Calculations on the gas-phase reaction CH3C(CH3)NCHCH2 → CH3C(CH3)NH + C2H2 with ωB97M-V//PBE0-D3(BJ) (remark: not checked against measurements) yield a Δ$_{r}$H(298 K) of 142.7 kJ/mol.

With PBE0-D3(BJ)//ωB97X-D3(BJ), we obtain for the protolytic elimination of H$_{2}$ from SiH$_{2}$I$_{2}$ + HN(CH$_{3}$)$_{2}$ to form SiHI$_{2}$N(CH$_{3}$)$_{2}$ in the gas phase a Δ$_{r}$H(298 K) of -60.3 kJ/mol.